{"formula": "Si(110):H (1 H per top Si) after H → F exchange at 4.8 sites/nm²", "case": "recoil ejection of F from the surface, F atom 0.01 Å below the topmost atom, with 1 F-Si bond to the surface, recoil along the outward surface normal, 1.25 nm² cell, 0 K", "xc": "DFT (r2SCAN)", "remark": "Bader's method divides the host's own bonds unreliably", "average Bader charge on the bonded Si neighbours prior to recoil [e]": 0.88}
{"formula": "2H-MoSe₂:Te (P63/mmc, [Te] = 3.2×10²⁰ cm⁻³, 1% of Se sites)", "case": "layered crystal in bulk form, neutral dopant superlattice, r2SCAN+rVV10 cell parameters of the undoped host, SOC excluded", "xc": "LAK on r2SCAN+rVV10 geometries", "remark": "not checked against measurements", "ΔEV on doping (host-core aligned) [eV]": 0.001, "fraction of spectral weight preserved at the valence band edge [%]": 100, "Te character at the top of the valence band [%]": 0.3, "change in CBM energy due to doping, with the host atom cores as reference [eV]": -0.006, "unfolded spectral weight of the conduction band minimum [%]": 99, "CBM weight on Te [%]": 0.4}
{"formula": "amorphous In-Ga-Zn-O (In:Ga:Zn = 1:1:2)", "case": "O atom (neighbours Zn at 1.88 Å (which has 4 O), Zn at 1.98 Å (4 O), Zn at 2.01 Å (4 O), In at 2.27 Å (5 O)), melt-quench model no. 7, without defects, 1 eV smearing, energy calibration from the experimental ZnO peak position", "xc": "LAK with a full core hole on r2SCAN geometries", "remark": "such values missed their lab check; a learned potential made the glass", "O K-edge XANES onset energy at σ = 0.25 Mb [eV]": 531.50, "O K-edge XAS intensity-weighted average energy (IWAE, 528–548 eV) [eV]": 538.74, "energy position of peak 1 of 5 in the O K-edge X-ray absorption near-edge structure [eV]": 533.1, "O K-edge absorption peak energy (2nd of 5 peaks) [eV]": 535.5, "O K-edge XANES peak position (peak 3 of 5) [eV]": 540.1, "O K-edge XANES peak energy (peak 4 of 5) [eV]": 542.8}
{"formula": "tetragonal Ti₂CN", "sg": "I4₁/amd", "case": "oxygen trapped by the titanium vacancy, 5 Ti neighboring O, with off-lattice displacement of host C", "xc": "DFT (r2SCAN)", "remark": "not checked against measurements; the lowest interstitial has a host atom off its site, which may take a high barrier to reach; in the undisturbed crystal it would dissolve less, bind to vacancies much more strongly and perhaps move faster", "interstitial O–vacancy binding energy without zero-point correction (positive = attractive) [eV]": 4.13, "E_bind(O_i–vacancy) incl. ZPE (attraction positive) [eV]": 4.13}
{"formula": "single Pt adatom on bare C54-TiSi2(001)", "case": "surface reaction allowed", "xc": "DFT-PBEsol", "remark": "the same calculation in r2SCAN+rVV10 missed its lab check; it reacts with the surface, and a lower structure may well be missing; the program warned about an electronic state; the thin slab distorts; the surface is metastable, as it has a lower form", "adatom adsorption energy vs. free atom, sign chosen so that positive means bound [eV]": 7.06}
{"formula": "HfZrO₄", "sg": "Pc", "case": "defect pair of substitutional lanthanum on the hafnium site and substitutional lanthanum on the zirconium site, polar orthorhombic phase, Hf and Zr in alternate (001) planes, charge -1, spin 1/2, about C1 symmetry, nucleus: Hf with 7 O at 1.99 to 2.23 Å, 2.21 Å from the atom with the most spin", "xc": "PBEsol on HSE06 geometries", "remark": "this charge is never the stable one; the defect's images may have set the spin's place", "net unpaired spin inside the atomic Voronoi polyhedron [electrons]": -0.010}
{"formula": "thermal ALD of Pt on Pt(111) from Pt(MeCp)(CH3)3, then NH3, then H2", "case": "doses: 10 Pa for 2 s then 100 Pa for 10 s then 100 Pa for 10 s, with 5 s purges", "xc": "a mean-field microkinetic model on r2SCAN+rVV10//rev-vdW-DF2 (worse than guessing on published processes)", "remark": "this model missed its lab check; the model has no sink for the precursor's carbon, so any that stays limits growth; no sign that the precursor is stable; the window has gaps", "ALD process window, max. temperature (50–400 °C scanned) [°C]": 400}
{"formula": "bare Co(0001)", "case": "Cl atom (bonded to 3 Co of the surface) of the adsorbed product of the step TiCl4 → TiCl3* + Cl*, coverage 1.19 per nm²", "xc": "PBEsol ΔSCF on r2SCAN+rVV10 geometries", "remark": "its lab check passed, but had no case like this; the product may have lower forms", "Cl 2p3/2 core-level binding energy relative to EF (calibrated against one experimental peak) [eV]": 198.70}
{"formula": "polar o-ZrO₂ with 6.25% of the cations replaced by Nd and 1.56% of the O sites left vacant as compensation", "case": "in-plane lattice fixed to the polar phase's (001) plane at +2% biaxial strain, most stable orientation of this phase, one Zr₃₀Nd₂O₆₃ special quasirandom structure", "xc": "DFT (r2SCAN)", "remark": "not checked against measurements", "short lattice constant of the pseudocubic cell [Å]": 5.044, "bpc (apc ≤ bpc ≤ cpc) [Å]": 5.198, "pseudocubic long-axis length [Å]": 5.417}
{"formula": "orthorhombic PdSi", "sg": "Pnma", "case": "suspended (010)-oriented film, 0.86 nm in thickness,, number of atomic layers N = 5", "xc": "DFT (r2SCAN)", "density of states at the Fermi level [states/(eV atom)]": 0.429}
{"formula": "Ir(hfac)(CO)2 adsorbed on Ir(211) precovered with 7.7 NH per nm²", "case": "1.82 nm² cell, hfac: hexafluoroacetylacetonate", "xc": "rev-vdW-DF2", "remark": "this method missed its lab check on clean surfaces; an adsorbed state may be short-lived; it may split as it lands", "adsorption energy E_ads (negative = bound) [eV]": -1.62}
{"formula": "2H-AlN", "case": "defect pair of substitutional boron on the aluminum site and the nitrogen self-interstitial, charge +2, spin 1/2, about Cs symmetry, nucleus: Al with 4 N at 1.85 to 1.94 Å, 2.74 Å from the atom with the most spin, mean of 2 alike", "xc": "DD-PBE0 on HSE06 geometries", "remark": "the isotropic part lacks core polarization", "²⁷Al isotropic hyperfine coupling constant [MHz]": 40.6, "²⁷Al anisotropic hyperfine constant b (A∥ = a + 2b) [MHz]": 4.06}
{"formula": "uncovered (0001) face of ruthenium", "case": "band of the C-H stretch of CH bonded to two C and Ru (4 modes per cell) at the reacting site before the step C5H5* → C5H4* + H* (earlier: Cp is adsorbed alone), 1.0 nm² per periodic cell", "xc": "rev-vdW-DF2", "average length of the stretching bonds [Å]": 1.093}
{"formula": "ZrSiO4", "sg": "I41/amd", "case": "Ta on Zr's site", "xc": "DD-RSH-CAM", "remark": "spin-orbit coupling matters here, and is left out; less sure for a partly filled d or f shell; this method missed its lab check", "(+/0) CTL above the VBM [eV]": 5.51, "(+/0) CTL below the CBM [eV]": 2.49}
{"formula": "clean Au(111) single-crystal surface", "case": "ordered monolayer of the carboxylic acid C12H24O2 (R-COOH → RCOO* + ½ H2, R = undecyl), packing density 3.92 molecules/nm², 2 per supercell", "xc": "r2SCAN+rVV10 on rev-vdW-DF2 geometries", "remark": "not checked against measurements; without the herringbone reconstruction", "energy change per molecule on reaction of the gas with the uncoated surface (negative if energy is released) [eV]": -0.67, "bare-surface work function Φ0 [eV]": 5.30}
{"formula": "α-Al2O3", "sg": "R-3c", "case": "Mo on Al's site, charge 0, spin 3/2, about C3 symmetry, nucleus: Al with 6 O at 1.85 to 2.00 Å, 3.53 Å from the atom with the most spin, mean of 3 alike", "xc": "PBEsol on HSE06 geometries", "remark": "the isotropic part lacks core polarization", "²⁷Al isotropic hyperfine coupling constant [MHz]": 7.07, "²⁷Al anisotropic hyperfine constant b (A∥ = a + 2b) [MHz]": 0.76}
{"formula": "tetragonal TaP", "sg": "I4₁md", "case": "free-standing [100] NW (diameter 1.7 nm), wire stoichiometry Ta₂₄P₂₄, 48 atoms in the 1D unit cell", "xc": "RPBE on rescaled r2SCAN geometries", "remark": "this method missed its lab check on elements' work functions", "work function [eV]": 4.05}
{"formula": "hydroxylated m-HfO₂(1̄11) with 2.3 terminal OH, 2.3 bridging OH and 2.3 H₂O per nm²", "case": "reaction O-H* + Hf(NEtMe)4 → O-Hf(NEtMe)3* + HNEtMe (first ligand exchange), A_cell = 1.31 nm²", "xc": "HSE06-D3(BJ)//r2SCAN+rVV10", "remark": "not checked against measurements; other bonds change too", "reaction energy from separated reactants to separated products [eV]": -1.09, "ΔE for desorption of the volatile product [eV]": 0.70}
{"formula": "S on N's site with added H near the interface of SiO2 on the polar faces of GaN", "case": "3.9 Å into the GaN from interface 1, the Ga face, (0001), of GaN against SiO2", "xc": "DFT (r2SCAN)", "remark": "one site in one model; shallow levels aren't counted", "most stable defect charge state with the Fermi energy at the valence-band maximum of GaN [e]": 2, "charge state with the lowest formation energy for EF at the CBM of GaN [e]": 0.00}
{"formula": "the aqueous cleavage of the Ti-O bond of TiF3-OTi(OH)3 (a cluster model of TiO2) by HF", "case": "3 further explicit waters, etchant at 1 mol/L, a path on which the metal first binds the new group", "xc": "ωB97M-V/C-PCM//B3LYP-D4", "remark": "this method missed its lab check; the metal has fewer neighbors than in many solids, so may react far more easily than its film; the metal may hold too few waters; ωB97M-V's barriers on metals are below measured ones; forms with a further bridge, which can be much lower, were left out", "ΔG‡(25 °C, largest rise from reactants or any earlier minimum) [kJ/mol]": 51.2, "common logarithm of the transition-state theory (TST) rate per bond per second in 1 molar etchant at 25 °C": 3.8}
{"formula": "Si₃N₄/Al₀.₂₅Ga₀.₇₅N system (polar Al₀.₂₅Ga₀.₇₅N orientations)", "case": "N atom (bonded to 4 Si at 1.73 to 1.93 Å; 5.0 Å from the defect's centre; 5.5 Å into the amorphous Si3N4 from the interface at the metal face (0001) of Al0.25Ga0.75N) at an N vacancy (charge +3; 3.7 Å into the amorphous Si3N4 from the interface at the N face (000-1) of Al0.25Ga0.75N) in a stack", "xc": "PBEsol ΔSCF on HSE06 geometries", "remark": "atoms' shifts narrowly missed their lab check; one small model of the interface; includes a wider rearrangement of the stack; atoms move off their sites; a bond of the stack has broken; includes this model's interface dipole", "shift in the nitrogen 1s core-electron binding energy from its mean inside the pristine Al₀.₂₅Ga₀.₇₅N [eV]": 2.73, "initial-state part of ΔEB(N 1s) w.r.t. the mean EB of interior sites in Al₀.₂₅Ga₀.₇₅N with the defect absent [eV]": 2.22, "contribution of final-state effects to the nitrogen 1s XPS peak shift from the mean position inside the Al₀.₂₅Ga₀.₇₅N without the defect [eV]": 0.51}
{"formula": "a-In-Ga-O (cation ratio In:Ga = 2:1)", "case": "In atom (bonded to 7 O; to 6 O without the defect; 2.94 Å from the defect) at interstitial H (charge -1; as a hydroxyl; nearest metals In at 2.6 Å, In at 2.6 Å, Ga at 2.8 Å, Ga at 2.9 Å and In at 2.9 Å)", "xc": "HSE06 on r2SCAN geometries", "remark": "such values missed their lab check, which had only other elements; a learned potential made the glass; it may ionize in a larger cell; metals trap two of the electrons, and in HSE06 such forms are almost never as stable as charge +1; includes a lasting rearrangement of the glass", "C_Q(¹¹⁵In) [MHz]": -160}
{"formula": "reaction CO* → C* + O* on Ni-terminated δ-Ni2Si(100) (axes b < a < c) precovered with 5.7 CO per nm²", "case": "slab cell with a surface area of 1.05 nm²", "xc": "RPBE//rev-vdW-DF2", "energy barrier for the surface reaction from the adsorbed initial state [eV]": 2.54, "reverse activation energy relative to the separately adsorbed products [eV]": 0.65, "transition-state energy relative to the gas-phase reactant [eV]": 1.48, "transition-state destabilisation relative to the clean surface, both energies referenced to the gas (positive = less stable) [eV]": 0.25}
{"formula": "slab model of the orthorhombic Pca21 HfO₂ (010) surface (free-standing, 6 cation layers)", "case": "polar axis c, 2×1 cell, bare, doped with 2 Y for Hf and 1 O vacancy per 53 Å² cell, dopants in the second cation layer at the face with the higher vacuum level before doping", "xc": "one-shot HSE06 on r2SCAN+rVV10 orbitals and geometries", "remark": "the same calculation in r2SCAN+rVV10 missed its lab check; includes the doped film's leaving its phase with the dopants in the middle", "Y segregation energy relative to the slab centre (negative if favourable) [eV per Y]": 0.125}